Calculated properties

Fe5Ga2Si (space group I4/mmm) by DFT-HSE06 → computed band gap 0.00 eV
NiBr₃ (space group #148) by DFT-HSE06 → computed band gap 0.00 eV